Computed values

hydroxylated monoclinic HfO2(001), with 7.6 bridging OH per nm², reaction O-H* + O-ZnEt* → (O)2Zn* + C2H6 (later ligand exchange; following O-H* + ZnEt2 → O-ZnEt* + C2H6; the grafted Zn is bonded to two O and one OH of the surface), 1.06 nm² cell by HSE06-D3(BJ)//r2SCAN+rVV10 → lowest unoccupied orbital energy of the slab on the vacuum scale after the step, once any gaseous product has left -2.67 eV
α-cristobalite SiO2(101) slab terminated by 4.9 single Si–OH groups per nm² of surface, etch step (*O)SiF(CH3)2 + HF(g) → *OH + SiF2(CH3)2(g) (HF breaking the last Si-O back bond), A_cell = 1.63 nm² by HSE06-D3(BJ)//r2SCAN+rVV10 → lowest unoccupied orbital energy ε_LUMO of the slab relative to E_vac (post-step, any volatile product removed) -1.44 eV
(110) face of GaP, otherwise bare, reaction C2H5* + H* → C2H6(g) (recombinative desorption) at two top atoms that face each other across a trough (Ga-C2H5 and P-H), A_cell = 1.25 nm² by r2SCAN+rVV10 (remark: its k-points omit Γ, so the gap may be too wide) → lowest unoccupied orbital energy of the slab on the vacuum scale after the step, once any gaseous product has left -3.92 eV
Si(100)-(2×1), with one H on each dimer atom, reaction Si-H* + BMe3 → Si-BMe2* + CH4 (ligand exchange on a hydrogen-ended surface), 1.18 nm² cell by r2SCAN+rVV10 (remark: its k-points omit Γ, so the gap may be too wide) → lowest unoccupied orbital energy of the slab on the vacuum scale after the step, once any gaseous product has left -3.30 eV
diamond(100)-(2×1), with one H on each dimer atom, etch step (*C)2(*CH)CH + CF3(g) → (*C)2(*CH)C• + CHF3(g) (CF3• taking H), 1.01 nm² cell by r2SCAN+rVV10 (remark: its k-points omit Γ, so the gap may be too wide) → lowest unoccupied orbital energy ε_LUMO of the slab relative to E_vac (post-step, any volatile product removed) -1.73 eV
(0001) surface of β-Si3N4 covered with NH2 (6.0 nm⁻²) and NH (6.0 nm⁻²), reaction N-SiH2Me* + NH3 → N-SiHMe(NH2)* + H2 (co-reactant's ligand exchange; following N-H* + SiH3Me → N-SiH2Me* + H2; the grafted Si is bonded to one NH of the surface), A_cell = 1.50 nm² by HSE06-D3(BJ)//r2SCAN+rVV10 → lowest unoccupied orbital energy of the slab on the vacuum scale after the step, once any gaseous product has left -0.81 eV
hydroxylated monoclinic ZrO2(-111), with 4.5 bridging OH per nm², reaction O-Zr(OMe)3* + H2O → O-Zr(OH)(OMe)2* + MeOH (co-reactant's ligand exchange; following O-H* + Zr(OMe)4 → O-Zr(OMe)3* + MeOH; the grafted Zr is bonded to two O of the surface), 1.33 nm² cell by HSE06-D3(BJ)//r2SCAN+rVV10 → lowest unoccupied orbital energy of the slab on the vacuum scale after the step, once any gaseous product has left -1.30 eV